According to r²SCAN+rVV10, P6₃mc AlN(0001)A covered by P6₃/mmc Ti₂GaC(0001) (remark: this method failed a lab check: work of separation) has a work of separation per unit area of 4.61 J/m2.
According to r²SCAN+rVV10, Pmmn CuTe(001) covered by I4/mmm HfH₂(101) has a work of separation per unit area of 0.86 J/m2, a shortest distance across the interface of 2.53 Å and a contact potential difference (CPD) of -0.93 eV.
At the r²SCAN+rVV10 level, GeO₂(100) (rutile structure) with a Bi(0001) overlayer (remark: this method failed a lab check: a work of adhesion's change between two substrates) shows an interface separation energy of 0.38 J/m2, an adhesion work (no more than twice the surface energy of the metal) of 0.38 J/m2 and a contact angle of 78 deg.
According to r²SCAN+rVV10, P63/mmc Nb4AlC3(0001) on Pnma GeSe(100) (remark: this method failed a lab check: work of separation) has a work of separation per unit area of 2.27 J/m2.
At the r²SCAN+rVV10 level, P3̄1m PbSb₂O₆(112̄0) covered by Pm3̄m TiIr₃(111) (remark: this method failed a lab check: work of separation) shows a work of separation per unit area of 2.66 J/m2.
According to r²SCAN+rVV10, P4̄m2 InGaAs₂(100) [zincblende (110)] covered by I4̄2d CdSnP₂(110) has a work of separation per unit interface area of 1.57 J/m2, a minimum film–substrate interatomic distance of 2.35 Å and an interface dipole of -0.03 eV.
According to r²SCAN+rVV10, I-42d CuAlTe2(001) on P-4m2 InGaSb2(100) [zincblende (110)] has a work of separation per unit area of 0.52 J/m2, a shortest distance across the interface of 2.59 Å and an interface dipole of 0.65 eV.
At the r²SCAN+rVV10 level, P6/mmm YSi2(10-10) on Fm-3m NdN(100) (remark: this method failed a lab check: work of separation) shows a work of separation per unit area of 1.50 J/m2.